[HSE06] MgFr2F4(100) slab [I4/mmm], film thickness 8.4 Å: calculated lowest direct bandgap = 6.318 eV
[SCAN+rVV10] TaZn2N3 [Cmc2_1] (remark: doubtful: it includes the strain energy of another functional's geometry): formation enthalpy = -0.7 eV atom⁻¹
[r2SCAN] ordered Ta0.5Nb2.5W2Mo2 [Amm2]: average DOS within approximately ±0.4 eV of the Fermi level = 0.611 states/eV per atom, mixing energy relative to Ta3W2Mo2 and Nb3W2Mo2 in the Fmmm structure = 1.017 meV per atom
[r2SCAN] GaCuSiSe4 [I-4], neutral lithium interstitial (Li(i)), 35-atom supercell, elemental reference states: ΔEf = -0.2 eV
[TM] CeH2P2O6 [P-3m1], sheet, 1 layer: EA = 5.3 eV
[PBEsol] CoFe5Mn2 [R3m]: formation enthalpy = 0.0 eV atom⁻¹
[LDA] Sn6CuAu2Ni3(10-10) slab [P-3m1], film thickness 7.0 Å: average DOS within approximately ±0.2 eV of the Fermi level = 0.581 states/eV per atom
[SOGGA] La6RhSn2 [P-62m], (10-10) surface, 22.0 Å film: average DOS within approximately ±0.2 eV of the Fermi level = 1.149 states/eV per atom
[AM05] LiNaRbAsCl6 [R3] (remark: doubtful: it includes the strain energy of another functional's geometry): formation enthalpy = -1.4 eV atom⁻¹
[PBEsol] GaPt4Si [P4/mmm], neutral silicon-on-platinum antisite defect (Si(Pt)), 24-atom supercell, elemental reference states: ΔEf = 2.0 eV
[HSE06] VCu2RbS4 [Ama2], cesium substitutional on rubidium (Cs(Rb)), substituted fraction x = 1/4: substitutional energy = -0.2 eV
[PBEsol] Bi2AsS(11-20) slab [R-3m], film thickness 4.0 Å (remark: doubtful): work function = 4.2 eV
[r2SCAN+rVV10] InTl2YBr6 [R3], cadmium substitutional on indium (Cd(In)), substituted fraction x = 1/4 (remark: doubtful: it relaxed to a cell whose proportions differ from the given one's by over 8%): calculated largest eigenvalue gap in the neighborhood of the Fermi level = 1.015 eV, calculated gap between the highest occupied and lowest unoccupied levels = 0.323 eV
[r2SCAN] Cu2HgSiS2Se2 [Fmm2], Ge substituting for Si, 1 in 4: calculated largest eigenvalue gap in the neighborhood of the Fermi level = 0.458 eV, calculated gap between the highest occupied and lowest unoccupied levels = 0.458 eV
[HSE06] TlAcI, neutral iodine monovacancy (V(I)) in a sheet, 24 atoms/cell: calculated largest eigenvalue gap in the neighborhood of the Fermi level = 0.343 eV, calculated gap between the highest occupied and lowest unoccupied levels = 0.343 eV, total magnetization of the cell = 1 μB, maximum spin magnetic moment on a single atom = 0.061 μB
[PET-OMAD-S (machine-learned potential)] Si2CSn [Ama2]: Voigt–Reuss–Hill shear modulus = 29.82 GPa, E_Hill = 81.04 GPa, highest phonon frequency at q = 0 for the cell used in the calculation = 679.3 cm^-1, VRH Poisson's ratio = 0.359, longitudinal acoustic velocity (polycrystalline average) = 5.490 km/s, polycrystalline transverse sound velocity = 2.575 km/s